Q: What does r²SCAN+rVV10 give for a C atom (bonded to 2 C and O, and to Ti of the surface) of intact adsorbed acetylacetone (enol) on bare TiN(100) (coverage 0.86 per nm²)?
A: The shortest C-C bond distance is 1.48 Å, the longest C-C bond distance is 1.52 Å, the d(C–O) is 1.49 Å, the interatomic distance of the C-Ti bond (adsorbate to substrate) is 2.27 Å and the height h above the top non-H atom of the adsorbate-free slab is 2.1 Å.

Q: What does r²SCAN+rVV10 give for a C atom (in C6H5S; bonded to 2 C and S) of reacted PhSH (split into C6H5S (on Zr) and H (on O)) on hydroxylated m-ZrO₂(-111) at a bridging OH coverage of 4.5 nm⁻² (areal coverage of 0.75 per square nanometer) (remark: other products may be lower)?
A: The shortest C-C bond distance is 1.39 Å, the longest C-C bond distance is 1.41 Å, the d(C–S) is 1.76 Å and the height h above the top non-H atom of the adsorbate-free slab is 1.8 Å.

Task: estimate the r²SCAN+rVV10 result for a C atom (bonded to 2 C and 2 Co) of intact adsorbed dicobalt hexacarbonyl tert-butylacetylene on Ir(111) surface with a 1/4 ML (2×2) oxygen overlayer in fcc hollow sites (areal coverage of 0.98 per square nanometer) (remark: at best metastable, as a reacted form is lower).
Answer: shortest C-C bond distance 1.38 Å, longest C-C bond distance 1.52 Å, min. C-Co bond distance 1.96 Å, largest bond length d(C–Co) 1.98 Å and height h above the top non-H atom of the adsorbate-free slab 2.3 Å

Q: What does r²SCAN+rVV10 give for a C atom (bonded to 3 C) of intact adsorbed benzaldehyde on hydroxylated (-111) face of monoclinic-phase HfO₂ bearing 2.3 terminal and 2.3 bridging OH groups per square nanometer (areal coverage of 0.76 per square nanometer)?
A: The shortest C-C bond distance is 1.40 Å, the longest C-C bond distance is 1.45 Å and the height h above the top non-H atom of the adsorbate-free slab is 1.8 Å.